DFT results

compound, case, functional, remark, Ga 1s XPS binding energy shift (initial-state approximation) referenced to the mean of all Ga sites in the defect-free film [eV], "initial-state contribution to the Ga 1s binding energy shift, referenced to the same atom with no defect present [eV]"
a-InGaZnO4, "Ga atom (bonded to 4 O; 3.68 Å from the defect) at interstitial H (charge -1; as H on metal; nearest metals Ga at 1.6 Å, Zn at 1.7 Å, In at 2.9 Å, Zn at 3.0 Å and Zn at 3.5 Å)", r2SCAN meta-GGA, "not checked against measurements; a learned potential made the glass; usually not the lowest form at this charge; includes a lasting rearrangement of the glass; without the cell's charged background, about 0.2 eV higher per unit of positive charge; with the core hole its sign may differ", 0.20, 0.26
a-Ga2O3, "Ga atom (bonded to 5 O; to 4 O without the defect; 3.81 Å from the defect) at an O vacancy holding one H (charge -1; as H on metal; the missing O was bonded to 3 Ga; nearest metals Ga at 1.7 Å, Ga at 1.9 Å, Ga at 2.3 Å, Ga at 3.4 Å and Ga at 3.6 Å)", r2SCAN meta-GGA, "not checked against measurements; a learned potential made the glass; metals trap two of the electrons, and in HSE06 such forms are almost never as stable as charge +1; without the cell's charged background, about 0.2 eV higher per unit of positive charge; with the core hole its sign may differ", 0.25, 0.01